DFT results

amorphous SiO2 with 4.1 OH per nm², reaction O-H* + RuO4 → O-RuO3(OH)* at a full inhibitor layer of (dimethylamino)trimethylsilane (bound by SiMe3(NMe2) + H* → SiC3H9* + C2H7N; 2.8 per nm²), less one molecule per cell,, 1.45 nm² cell; r²SCAN+rVV10 (remark: one patch of a glass that a learned potential made; the slab has a lower form); reacting H-O distance at the transition state (shorter of two) 1.10 Å; reacting H-O distance at the transition state (longer of two) 1.38 Å; reacting Ru-O distance at the transition state 2.24 Å
a-HfO2 with a surface OH coverage of 6.7 per nm², reaction O-H* + Hf(OtBu)4 → O-Hf(OtBu)3* + tBuOH (Hf(OtBu)4 = tetrakis(tert-butoxo)hafnium) at a full inhibitor layer of acetylacetone (enol) (bound by Hacac + OH* → C5H7O2* + H2O; 3.3 per nm²), less one molecule per cell,, 1.19 nm² cell; r²SCAN+rVV10 (remark: a surface atom is drawn up, over an unknown barrier; an unconfirmed saddle; one patch of a glass that a learned potential made); reacting H-O distance at the transition state (shorter of two) 1.20 Å; reacting H-O distance at the transition state (longer of two) 1.25 Å; reacting Hf-O distance at the transition state (shorter of two) 2.19 Å; reacting Hf-O distance at the transition state (longer of two) 2.20 Å